{"formula": "freestanding (001)-oriented HfO2 thin film 2 cation layers thick, cut from the ferroelectric orthorhombic Pca2_1 phase", "case": "polar axis [001], substitutions of 2 F for one O, 2 per side per 26 Å², surfaces named by the polarization before relaxation", "xc": "r2SCAN on r2SCAN+rVV10 geometries", "remark": "not checked against measurements; the film left that phase as it relaxed, and what it became depends on the search; rough, as the bare film leaves this phase", "reaction energy relative to the bare film per O replaced by 2 F, consuming HF and releasing H2O (negative if favorable) [eV]": -2.486}
{"formula": "isolated slab with 8 metal-atom layers built from bulk P42/nmc Hf0.5Zr0.5O2 in the (112) orientation", "case": "5 H2O adsorbed on each side of the slab per 37 Å² cell, Hf and Zr on alternating planes, indexed to a 3.6 × 3.6 × 5.2 Å bulk cell", "xc": "r2SCAN on r2SCAN+rVV10 geometries", "remark": "the same calculation in r2SCAN+rVV10 missed its lab check; the film left that phase as it relaxed, and what it became depends on the search; rough, as the bare film leaves this phase", "integral adsorption energy per H2O, starting from the uncovered film (negative for exothermic uptake) [eV]": -1.204}
{"formula": "a free-standing (111) film of 5 cation layers cut from cubic P-43m ZrO2", "case": "with 2 H2O taken up on each face per 45 Å² cell", "xc": "r2SCAN on r2SCAN+rVV10 geometries", "remark": "the same calculation in r2SCAN+rVV10 missed its lab check; the film left that phase as it relaxed, and what it became depends on the search; the bare film was held to its symmetry", "integral adsorption energy per H2O, starting from the uncovered film (negative for exothermic uptake) [eV]": -1.386}